Simulation summary

* As2O3 in R3m, No. 160: evGW0 from r²SCAN least direct gap by evGW0 5.83 eV [experimental value: As2O3 (monoclinic, P21/c): band gap = 4.0 eV]
* Ga4Al2Te3S3 in Cm: evGW0 from r²SCAN least direct gap by evGW0 2.02 eV